Calculated properties

## trigonal ordered Rb<sub>1.5</sub>K<sub>0.5</sub>TlH<sub>3</sub> (P-3m1, No. 164)
HSE results
calculated band gap E<sub>g</sub>: 2.35 eV

## monoclinic Eu3 Ga2 P4 (C2/c, No. 15), Mössbauer hyperfine parameters of 151Eu
r²SCAN results
site-averaged isomer shift δ<sub>IS</sub> (rel. to EuF<sub>3</sub>): -10.1 mm/s

## monoclinic Ca8 Mg1 Sr2 (C2/m, No. 12)
r²SCAN results
nearest-neighbour Ca–Mg distance: 3.43 Å
shortest Ca–Ca distance: 3.71 Å
nearest-neighbour Sr–Ca distance: 3.86 Å

## orthorhombic Er1 P1 S1 (Pnma, No. 62)
r²SCAN results
phosphorus electric field gradient (V<sub>zz</sub>): -11.3 ×10²¹ V/m²
quadrupole asymmetry parameter for phosphorus: 0.56

## Cu3TiCl2F6 (P-1)
r²SCAN+U results
n(F 2p) per atom summed over filled states: 5.6
occupied F 2p band centre relative to the VBM: -5.32 eV

## orthorhombic Br1 Cl2 Zr1 (Amm2, No. 38)
HSE results
calculated band gap E<sub>g</sub>: 0.96 eV

## CaBi2FeO6 (R3)
r²SCAN+U results
B/G: 2.73
longitudinal acoustic velocity: 4.80 km/s
sound velocity v<sub>T</sub> (shear mode): 2.38 km/s
average sound velocity: 2.67 km/s
Debye characteristic temperature: 331 K
minimal lattice thermal conductivity (k<sub>min</sub>): 0.92 W/(m·K)

## trigonal Ag1 Cl6 Li1 U1 (P-31c, No. 163)
r²SCAN+U results
electron effective mass m*: 22.00 mₑ

## orthorhombic Cu1 La1 Zn2 (Cmcm, No. 63)
r²SCAN results
volume: 19.0 Å^3/atom

## triclinic Al1 Ga3 Zn1 (P-1, No. 2)
r²SCAN results
calculated band gap E<sub>g</sub>: 0.00 eV

## K2Ce2MgSe6 (C2/m)
r²SCAN+rVV10 results
m<sub>e</sub>* (DOS): 28 mₑ
N<sub>c</sub> at 300 K: 3.8e+21 cm⁻³
energy of the next conduction band above the lowest one: 0.00 eV
hole effective mass: 2.8 mₑ
m*<sub>DOS</sub>,h: 6.9 mₑ
effective density of states in the valence band at 300 K: 4.5e+20 cm⁻³

## rhombohedral Ag1 La1 Pd1 Zn1 (R3m, No. 160)
r²SCAN results
ρ × λ (worst axis): 26.2 ×10⁻¹⁶ Ω m²